Calculated properties

We ran PBEsol on double perovskite NbScBa<sub>2</sub>O<sub>6</sub> and found that its static dielectric constant ε<sub>0</sub> is 51.4. In experiments on NbScBa2O6 (phase not stated), the static permittivity is 35.7 (ceramic, microwave).